DFT results

At the PBEsol ΔSCF on r2SCAN+rVV10 geometries level, a surface Ru atom (bonded to H and 9 Ru, and to 2 C of the adsorbate; 0.1 Å above the adsorbate-free surface's top heavy atom) beside intact adsorbed Ru(acac)3 on bare Ru(0001) (coverage 0.63 per nm²) (remark: its lab check passed, but had no case like this; partly dissociated, with a bond stretched by over 18%) shows a core-level Ru 3d5/2 binding energy (from the Fermi level, calibrated to one measured line) of 279.73 eV and a core-level Ru 3d5/2 binding-energy shift (relative to the substrate's own line) of -0.27 eV.